Simulation summary

Crystal  Symmetry  Theory  Width of the spectral range with hyperbolic behavior [eV]  Chroma C*  CIELAB L*  a* value  Yellowness (b*)  Plasma energy (minimum over polarisation directions) [eV]
tetragonal Hf<sub>4</sub>ZrC<sub>4</sub>  #87  r2SCAN meta-GGA  0.00  7  74  -1  7  3.33
cubic Th<sub>3</sub>In  #221  r2SCAN meta-GGA  0.00  0.0  88  0.00  0.0  4.34
monoclinic Sc<sub>2</sub>Zr<sub>3</sub>N<sub>4</sub>  #12  r2SCAN meta-GGA  0.00  7  80  -3  7  3.08
orthorhombic La<sub>2</sub>In<sub>3</sub>Bi<sub>3</sub>  #47  r2SCAN+rVV10  0.00  4  84  2  4  3.74